## rhombohedral ZrTa2SiC4 (R3m, No. 160)
LAK results
density of states within about 0.2 eV of the Fermi level: 0.182 states/eV per atom

## trigonal Ti5NbC3 (P31m, No. 157)
HSE06 results
density of states within about 0.2 eV of the Fermi level: 0.527 states/eV per atom

## tetragonal Cu3AsS4 (I-42m, No. 121), (100)-plane biaxial strain: +2.4%
r²SCAN results
density of states within about 0.2 eV of the Fermi level: 0.080 states/eV per atom
energy relative to the unstrained cell: 5.801 meV/atom
mean in-plane stress, positive in tension: 2.222 GPa

## tetragonal MoFe2Pt3 (P4/mmm, No. 123), (001)-plane biaxial strain: -0.8%
r²SCAN results
density of states within about 0.2 eV of the Fermi level: 0.532 states/eV per atom
spin polarisation near the Fermi level: -30.61 %
largest spin moment on one atom: 3.348 μB

## trigonal NbSn2S6 (P-31m, No. 162)
vdW-DF results
density of states within about 0.2 eV of the Fermi level: 0.281 states/eV per atom

## hexagonal ZrTiSi (P-62m, No. 189)
r²SCAN results
density of states within about 0.2 eV of the Fermi level: 0.580 states/eV per atom

## cubic Sc3GeN (Pm-3m, No. 221), under 12 GPa pressure
N12 results
density of states within about 0.2 eV of the Fermi level: 0.504 states/eV per atom

## tetragonal Hf2WPt (P4/mmm, No. 123)
r²SCAN results
density of states within about 0.2 eV of the Fermi level: 0.634 states/eV per atom
mean Fermi velocity: 4.753 10⁵ m/s
shear modulus (Hill average): 69.99 GPa
Young's modulus (Hill average): 187.1 GPa
elastic constant C11: 272.8 GPa
elastic constant C12: 174.0 GPa

## orthorhombic Cu2ZnSiO2Se2 (Fmm2, No. 42), under 8 GPa pressure
r²SCAN results
density of states within about 0.2 eV of the Fermi level: 0.079 states/eV per atom

## hexagonal NbSe (P63/mmc, No. 194), lattice fixed to that of NbS
r²SCAN results
density of states within about 0.2 eV of the Fermi level: 0.598 states/eV per atom
mean Fermi velocity: 5.609 10⁵ m/s
shear modulus (Hill average): 118.1 GPa
Young's modulus (Hill average): 310.0 GPa
elastic constant C11: 333.7 GPa
elastic constant C12: 209.8 GPa

## GaIn3N2Sb2 (Pm), +2.4% uniaxial strain along [001], other dimensions held
WC results
remark: doubtful: the average over energy may be far from the value at the Fermi level itself, and can even change the other way
density of states within about 0.2 eV of the Fermi level: 0.332 states/eV per atom

## orthorhombic VB (Pnma, No. 62), lattice fixed to that of MnB
vdW-DF-cx results
density of states within about 0.2 eV of the Fermi level: 0.223 states/eV per atom

## trigonal Ag2CuIn (P3m1, No. 156), under 12 GPa pressure
PBEsol results
remark: doubtful
density of states within about 0.2 eV of the Fermi level: 0.250 states/eV per atom
mean Fermi velocity: 10.79 10⁵ m/s

## rhombohedral KPrS2 (R-3m, No. 166)
r2SCAN+SOC results
density of states within about 0.2 eV of the Fermi level: 0.971 states/eV per atom
largest spin moment on one atom: 1.903 μB
largest orbital moment on one atom, in size: 0.520 μB

## tetragonal Cu2GaMnSe4 (I-42m, No. 121)
LDA results
density of states within about 0.2 eV of the Fermi level: 0.325 states/eV per atom
spin polarisation near the Fermi level: 98.55 %
largest spin moment on one atom: 3.906 μB

## rhombohedral La2Rh3Ag (R-3m, No. 166)
r2SCAN+D3(BJ)-ATM results
density of states within about 0.2 eV of the Fermi level: 0.579 states/eV per atom

## orthorhombic Fe3Pd3Mn2 (Pmmm, No. 47)
BEEF-vdW results
remark: not the ground state
density of states within about 0.2 eV of the Fermi level: 0.989 states/eV per atom
spin polarisation near the Fermi level: -63.76 %
largest spin moment on one atom: 3.555 μB

## monoclinic V2InO6 (C2/m, No. 12)
PBEsol+SOC results
density of states within about 0.2 eV of the Fermi level: 0.360 states/eV per atom
largest spin moment on one atom: 0.499 μB
largest orbital moment on one atom, in size: 0.009 μB

## tetragonal Nb4FeIr3 (I4/mmm, No. 139)
r2SCAN-L results
density of states within about 0.2 eV of the Fermi level: 1.010 states/eV per atom

## hexagonal SrInAs (P-6m2, No. 187)
LDA results
density of states within about 0.2 eV of the Fermi level: 0.398 states/eV per atom
mean Fermi velocity: 5.810 10⁵ m/s

## cubic MnIrCoGe (F-43m, No. 216)
MS0 results
density of states within about 0.2 eV of the Fermi level: 0.261 states/eV per atom
mean Fermi velocity: 5.696 10⁵ m/s
spin polarisation near the Fermi level: 98.14 %
largest spin moment on one atom: 3.400 μB

## monoclinic TiZrSe2Te2 (C2/m, No. 12)
r2SCAN+D3(BJ) results
density of states within about 0.2 eV of the Fermi level: 0.232 states/eV per atom
shear modulus (Hill average): 21.83 GPa
Young's modulus (Hill average): 52.75 GPa
Poisson's ratio (Hill average): 0.208

## trigonal RuAg3Co2 (P3m1, No. 156), lattice fixed to that of RuNi3Co2
LDA results
density of states within about 0.2 eV of the Fermi level: 0.800 states/eV per atom
spin polarisation near the Fermi level: -10.46 %
largest spin moment on one atom: 1.292 μB

## Zr3Nb3Ir2 (Pmm2), +3.38% shear strain between [100] and [001]
PBEsol results
density of states within about 0.2 eV of the Fermi level: 0.814 states/eV per atom
energy relative to the unstrained cell: 3.167 meV/atom
shear stress: 1.684 GPa